DFT results

hydrogen (H) (space group No. 139) by HSE06+BSE => binding energy of the lowest Q = 0 exciton 3.658 eV, spectral position of the lowest-energy bright exciton 7.431 eV, refractive index at 589 nm including excitonic effects 1.410 [measured: H2 (solid, P63/mmc): refractive index 1.13 (at 514 nm, 4.4 K, parahydrogen)]
CdN6 (space group C2), +2.4% uniaxial strain along [100] by HSE06+BSE => binding energy of the lowest Q = 0 exciton 1.257 eV, spectral position of the lowest-energy bright exciton 2.921 eV